Computed values

Crystal, Case, Functional, Remark, A_iso(¹⁹⁵Pt) [MHz]
diamond cubic silicon, "S substitutional neighboring a Pt substitutional, charge -1, spin 1/2, about Cs symmetry, nucleus: Pt with 4 Si at 2.35 to 2.79 Å and 1 S at 2.40 Å, part of the defect and with the most spin", r²SCAN on HSE06 geometries, "transition-metal guests' couplings missed their lab check; this charge is never the stable one; much of the isotropic part may be the PAW potential's error; the orbital term is left out, and may be large; in a test radical the isotropic part was over 25% off the all-electron value", -370